DFT results

optPBE-vdW run on ordered ZnS₀.₅Te₀.₅ (R3m, #160) finished: cell volume per atom = 25.0 Å³ per atom
TASK run on CdBi2S4 (R-3m), -0.75% uniaxial strain along [1-100] finished: computed direct band gap = 2.046 eV
AFQMC run on AgAlS₂ (P3m1, #156) finished: cohesive energy per atom = 4.000 eV atom⁻¹
hybrid DFT (HSE06) run on Ti₂RuNiBi₂ (I-42d, #122) finished: lattice parameter along the a axis = 6.117 Å, lattice constant c = 12.19 Å, D_calc = 9.805 g/cm³, average nearest-neighbor distance = 2.594 Å, shortest center-to-vertex distance in the Bi coordination polyhedron = 2.586 Å, longest Bi–X distance (X = first-shell neighbor) = 3.085 Å
DFT (PBEsol) run on Ti6MoCu (Pmmm) (remark: doubtful: it relaxed to a cell whose proportions differ from the given one's by over 8%) finished: cell volume per atom = 15.6 Å³ per atom
TM run on TiMn2Te6 (C2/m) (remark: doubtful: it includes the strain energy of another functional's geometry) finished: ΔE_f = -0.44 eV atom⁻¹
DFT (PBEsol) run on MgTl₂Se₄ (P-42m, #111) finished: single-crystal elastic constant C33 = 33.81 GPa, single-crystal elastic constant C44 = 19.69 GPa, Poisson's ratio (Voigt–Reuss–Hill average) = 0.291, isotropic aggregate V_P = 2.770 km s⁻¹, shear sound speed (polycrystalline) = 1.504 km s⁻¹, Debye temperature Θ_D from the average sound velocity = 163.1 K
PBEsol+DMFT run on TaV₂C₂ (R-3m, #166), +0.8% equibiaxial strain in (11-20) finished: largest paramagnetic-state d-shell local moment at long times = 0.149 μ_B, maximum equal-time d-shell moment = 1.783 μ_B, quasiparticle mass enhancement 1/Z = 1.216
hybrid DFT (HSE06) run on PtAu2AgIn2 (R3m), at 4.5 GPa finished: cell volume per atom = 20.5 Å³ per atom
r²SCAN+D3(BJ) run on C4H4O2 (P21), +3% biaxial strain in the (001) plane finished: E(ε) − E(0) = 0.782 meV/atom, ⟨σ_∥⟩ (tension positive) = 0.396 GPa
PET-OMat-S (machine-learned potential) run on CsSrH3 (Pm-3m) (remark: without LO-TO splitting) finished: highest phonon wavenumber at q = 0 (without LO–TO splitting) = 988 1/cm
SG4 run on TaVB4 (Pmma) finished: DOS within ~0.4 eV of E_F = 0.396 states/eV per atom
DFT (PBEsol) run on AlPO4 (P6422) finished: ΔE_f = -2.72 eV atom⁻¹ [experiment: AlPO4 (hexagonal, P3121): formation enthalpy = -1734 kJ/mol (298.15 K)]
DFT (r2SCAN) run on CaGaSn (P63/mmc), at 2 GPa finished: relative volume variation = -4.029 %
WC run on Hf2SSeTe2 (Pmm2) (remark: doubtful: it includes the strain energy of another functional's geometry) finished: ΔE_f = -0.93 eV atom⁻¹
PET-OMat-S+D3(BJ) (machine-learned potential) run on Ba2BiTaO6 (C2/m), -1.5% uniaxial strain along [010] finished: cell volume per atom = 15.8 Å³ per atom
DFT (r2SCAN) run on Y3ScPt4Ag4 (Cm), +3.6% uniaxial strain along [100] finished: longest Y–X distance (X = first-shell neighbor) = 3.280 Å, average transverse strain = -1.446 %
DFT (r2SCAN) run on Co₅Pd₃ (R3m, #160), without spin polarization finished: cell volume per atom = 12.0 Å³ per atom
DFT (r2SCAN) run on L12 TaCo3 (Pm-3m), +0.75% shear strain between [001] and [110] finished: average nearest-neighbor distance = 2.541 Å, shortest center-to-vertex distance in the Ta coordination polyhedron = 2.541 Å, longest Ta–X distance (X = first-shell neighbor) = 2.554 Å
rVV10 run on C₁₃H₁₇Br₂N₅O₂Pt (P-1, #2) (remark: doubtful) finished: CBM effective mass = 3.75 m0
DFT (PBEsol) run on ScNi₂Cd (Fm-3m, #225) (remark: without LO-TO splitting) finished: highest phonon wavenumber at q = 0 (without LO–TO splitting) = 239 1/cm
SevenNet-l3i5 (machine-learned potential) run on CaAgSe₂ (P4/mmm, #123) finished: Hill-averaged shear modulus G_H = 19.46 GPa, Young's modulus E in the Hill approximation = 52.61 GPa, single-crystal elastic constant C11 = 88.75 GPa, single-crystal elastic constant C12 = 61.17 GPa, single-crystal elastic constant C13 = 29.49 GPa, single-crystal elastic constant C33 = 114.8 GPa
DFT (PBEsol) run on Y₂PdMn₃Sn₄ (P-4m2, #115) finished: DOS within ~0.2 eV of E_F = 0.921 states/eV per atom, spin polarization near E_F = -50.18 %, Hill-averaged shear modulus G_H = 16.77 GPa, Young's modulus E in the Hill approximation = 46.98 GPa, single-crystal elastic constant C11 = 100.6 GPa, single-crystal elastic constant C12 = 57.66 GPa
PET-OMat-S (machine-learned potential) run on Pb₂MgNSb (P4/mmm, #123) finished: single-crystal elastic constant C44 = 32.00 GPa, Poisson's ratio (Voigt–Reuss–Hill average) = 0.308, isotropic aggregate V_P = 3.417 km s⁻¹, shear sound speed (polycrystalline) = 1.800 km s⁻¹, Debye temperature Θ_D from the average sound velocity = 209.1 K
DFT (r2SCAN) run on RhPt₅ (Cmmm, #65), at the lattice parameters of RhRu₅ finished: DOS within ~0.2 eV of E_F = 1.534 states/eV per atom, Hill-averaged shear modulus G_H = 121.7 GPa, Young's modulus E in the Hill approximation = 335.4 GPa, Poisson's ratio (Voigt–Reuss–Hill average) = 0.378, isotropic aggregate V_P = 5.307 km s⁻¹, shear sound speed (polycrystalline) = 2.352 km s⁻¹
WC run on YHfFe₂CGe₂ (Cm, #8), at p = 2.5 GPa finished: computed E_g = 0.00 eV
DFT (PBEsol) run on AlGa2NAs2 (Imm2) finished: ΔE_f = -0.31 eV atom⁻¹
DFT (r2SCAN) run on NiCo₆Ge (P-6m2, #187), -1.5% equibiaxial strain in (0001) finished: DOS within ~0.2 eV of E_F = 0.815 states/eV per atom, spin polarization near E_F = -61.14 %, max. atomic spin moment m_s = 1.807 μ_B, E(ε) − E(0) = 7.188 meV/atom, ⟨σ_∥⟩ (tension positive) = -6.942 GPa
DFT (PBEsol) run on HfNb6C2N5 (Imm2) finished: cell volume per atom = 10.8 Å³ per atom
DFT (PBEsol) run on CsPdO₆Br (P312, #149), at the lattice parameters of CsPdO₆I finished: single-crystal elastic constant C33 = 45.81 GPa, single-crystal elastic constant C44 = 11.45 GPa, Poisson's ratio (Voigt–Reuss–Hill average) = 0.257, isotropic aggregate V_P = 4.064 km s⁻¹, shear sound speed (polycrystalline) = 2.325 km s⁻¹, Debye temperature Θ_D from the average sound velocity = 297.0 K
hybrid DFT (HSE06) run on MnPd₅ (Amm2, #38), uniaxially strained by +1.5% along [100] finished: DOS within ~0.4 eV of E_F = 0.722 states/eV per atom, spin polarization near E_F = -20.21 %
DFT (r2SCAN) run on Sc₄Se (Cmce, #64) finished: ΔE_f = -0.58 eV atom⁻¹